Calculated properties

With r²SCAN, of the electrons alone, at long wavelengths, we obtain for ZnAl3GeN5 [P1] a birefringence of 0.007 and a refractive index of 2.177. With r²SCAN+U, we obtain for Hg₂CoMoO₆ [P1̄] a density of 6.90 g/cm³ and an energy above competing phases of 39 meV/atom. With PBEsol+DMFT at 600 K with a fixed double counting, we obtain for V₇Fe₁₇Ga₈ [I4mm] (double counting: fixed, bands: pbesol, kelvin: 600) a resistivity's change with a tenth of the assumed scattering rate of 44 % and a paramagnet's electronic thermal conductivity at 600 K by DMFT of 6.2 W/(m K). With r²SCAN+U+rVV10, we obtain for double perovskite Cs₂CuSbCl₆ a formation energy of -1.5 eV/atom. Calculations on LiAuGe₂Cl₆ [P1] with r2SCAN meta-GGA yield a magnetic moment of 0.0 μB/atom. With r²SCAN with independent particles and HSE06's gap, at long wavelengths, we obtain for Na₆BP(PO₄)₂ [Imm2] a long-wave birefringence by independent particles of 0.379 and a long-wave refractive index by independent particles of 1.86. With G0W0@r²SCAN, we obtain for SbTe [Fm3̄m] a lifetime of electrons at 2 eV by G0W0 of 6.0 fs, an inelastic mean free path of electrons at 2 eV by G0W0 of 8.7 nm, an inelastic mean free path of electrons at 5 eV by G0W0 of 2.7 nm, a lifetime of holes at 2 eV by G0W0 of 9.9 fs and an inelastic mean free path of holes at 2 eV by G0W0 of 11.3 nm. With GGA-PBEsol, we obtain for WMoN [P4̄2₁m] a formation energy of -0.4 eV/atom. With GGA-PBEsol, we obtain for Mo3Re4Al [Im-3m] a formation energy of 0.0 eV/atom. With r2SCAN meta-GGA, we obtain for Tm₁₁S₁₄ [Cm] a density of 6.85 g/cm³, an energy above competing phases of 27 meV/atom and a states at Fermi level of 0.26 per eV per atom. Calculations on mercury(I) tungstate [C2/c] (temperature: 300) with derived from AMSET without the carriers' screening of phonons (r²SCAN's bands fitted to HSE06's, with spin-orbit coupling), and from the phonons' Boltzmann equation (r²SCAN+U+rVV10) yield a peak figure of merit with holes at 600 K for the lattice scaled from 300 K of 0.16. Calculations on CoTe2 [P-3m1] with r²SCAN+rVV10 yield a bulk modulus of 54 GPa. Calculations on the MoTc₂Si(001) surface [P4₂/mmc] with r2SCAN meta-GGA yield a work function of 4.3 eV. Calculations on Ca₂LuO₂N [I4/mmm] with DD-r²SCANH with spin-orbit coupling yield an excess of the least direct gap over the band gap by DD-r2SCANH of 0.04 eV. Calculations on Cs₂SrGeO₄ [P2₁/m] with r2SCAN meta-GGA yield a formation energy of -2.2 eV/atom. With r2SCAN meta-GGA, we obtain for the PbBiTe₄(0001) surface [R3̄m] a surface energy of 0.1 J/m2. Calculations on K₃As₇ [Cmc2₁] with HSE06 hybrid DFT yield a calculated least direct gap of 2.12 eV and a calculated band gap with spin-orbit coupling of 1.81 eV. With r2SCAN meta-GGA, we obtain for Ti2NbPt3Al2Ge [Imm2] (remark: the magnetic order is undecided) a largest atomic moment of 0.20 μB, a magnetisation of 0.06 T, a size of the spin polarisation at Fermi level of 48 % and a lead of parallel spins over the best other order of 4 meV per magnetic atom. Calculations on Cu₂In₂SeS₃ [C2] with Boltzmann equation in r²SCAN yield a share of the lattice thermal conductivity that is tunnelling between modes at 300 K by the Boltzmann equation in r2SCAN of 1.55 %, a ratio of the best direction's lattice thermal conductivity to the worst's at 300 K by the Boltzmann equation in r2SCAN of 1.20, a lattice thermal conductivity in its worst direction at 300 K by the Boltzmann equation in r2SCAN of 6.36 W/(m K), a mean width of the phonons, as a share of their frequency, at 300 K by the Boltzmann equation in r2SCAN of 2.80 % and a mean lattice thermal conductivity in r2SCAN at 300 K of 6.9 W/(m K). With r2SCAN meta-GGA, we obtain for WIrGa [F-43m] a volume of 17 Å³/atom. With GGA-PBEsol, we obtain for the hexagonal niobium disilicide(112̄1) surface a work function of 4.4 eV. In experiments on NbSi2 (P6222), the work function is 4.34 eV. With r2SCAN meta-GGA, we obtain for Be₂Mn₂Al₃Rh₅Se₁₆ [P2] a largest atomic moment of 4.15 μB, a magnetisation of 0.00 T and a lead of parallel spins over the best other order of -30 meV per magnetic atom. Calculations on the TiNb₂(610) surface [P2₁/m] with r²SCAN+rVV10 yield a surface energy of 2.4 J/m2. Calculations on the (010) surface of Na2LiMnF5 [Ima2] with r²SCAN+U yield a surface energy of 0.6 J/m2. Calculations on RuO₂F₂ [Cmce] with BSE on r²SCAN yield a linear dichroism of the O K edge of 9.35 Mb and a depth of the O K edge's first peak under the conduction band by the Bethe-Salpeter equation of 2.7 eV. With r2SCAN meta-GGA, we obtain for TaW [Fd3̄m] a density of 18.07 g/cm³, an energy above competing phases of 39 meV/atom, a cohesive energy of 8.03 eV/atom and a states at Fermi level of 0.73 per eV per atom. Calculations on Hf₂SnO₂ [I4/mmm] with r2SCAN meta-GGA yield a magnetic moment of 0.0 μB/atom. With r2SCAN meta-GGA, we obtain for Mg₂Sc₃N₄ [R3̄m] a density of 3.47 g/cm³, an energy above competing phases of 60 meV/atom, a cohesive energy of 5.50 eV/atom and a states at Fermi level of 0.07 per eV per atom. Calculations on AgTe4 [C2] (temperature: 600, bands: hse06, carriers: electrons, doping: 19) with phonons at Γ and the response to a field (r²SCAN+rVV10) yield a static permittivity, as AMSET was given it of 38.3 and a polar phonon's effective energy of 11 meV. Calculations on hcp rhenium with r2SCAN meta-GGA yield a bulk modulus of 388 GPa. As measured, it has a bulk modulus of 372 GPa (298 K, isothermal). With r2SCAN meta-GGA, we obtain for Pa3Tc2CoSn3 [P-62m] a spin polarisation of the current, negative for the minority spin of 0.00 %, a lowest plasma frequency of any direction of 1.58 eV, a highest plasma frequency of any direction of 2.80 eV, a resistivity times mean free path of 32.4 10⁻¹⁶ Ω m², a resistivity times mean free path, along the best axis of 21.0 10⁻¹⁶ Ω m² and a resistivity times mean free path, along the worst axis of 44.6 10⁻¹⁶ Ω m². Calculations on the In₄AsP₃(120) surface [Pmn2₁] with r²SCAN+rVV10 yield a surface energy of 0.7 J/m2.